DFT results

Rh on Mg's site in MgO (Fm-3m) (charge 0, spin 1/2, about D4h symmetry, nucleus: Mg with 6 O at 2.09 to 2.13 Å, 2.98 Å from the atom with the most spin, mean of 8 alike) was studied in r²SCAN on HSE06 geometries, where its ²⁵Mg quadrupolar coupling constant CQ equals 1.87 MHz and its spin density integrated over the atom's Voronoi cell equals -0.001 electrons.
A substitutional Cu impurity at the Zn site complexed with a substitutional Mg impurity at the Zn site (CuZn–MgZn) in B4 zinc monoxide (charge 0, spin 1/2, about C1 symmetry, nucleus: Mg with 4 O at 1.95 to 1.97 Å, part of the defect, 3.24 Å from the atom with the most spin) was studied in r²SCAN on HSE06 geometries, where its ²⁵Mg quadrupolar coupling constant CQ equals 1.20 MHz and its spin density integrated over the atom's Voronoi cell equals -0.001 electrons.